DFT results

molybdenum mononitride [P6₃/mmc, #194] by DFT (r2SCAN) -> density of states N(E) averaged over approximately E_F ± 0.4 eV 0.392 states/eV per atom
In6GaP4As3 [Cm], neutral As-on-In antisite (site 5 of 6), 42-atom cell by DFT (r2SCAN) -> total spin magnetic moment of the cell 0.000 μ_B, highest spin magnetic moment among all atomic sites 0.000 μ_B